- gaseous MoO2(acac), name: (acetylacetonato)dioxomolybdenum: ωB97M-V//ωB97X-D3(BJ) (remark: a ground state's spin is unsure) change in the anion's energy on relaxing from the neutral's geometry -0.24 eV
- gaseous NbMe, name: methylniobium: ωB97M-V//ωB97X-D3(BJ) (remark: a ground state's spin is unsure) change in the anion's energy on relaxing from the neutral's geometry 0.00 eV